Calculations on C on O's site next to N on O's site in monoclinic HfO2 (space group P21/c) with r2SCAN (remark: the host may rearrange around C_O–N_O(+5); the host may rearrange around C_O(+6); C_O(+6) may not be converged; a level of C_O–N_O may be missing) yield a binding energy (positive if they attract) (C_O(+6) + N_O(-1) → C_O–N_O(+5)) of 3.19 eV.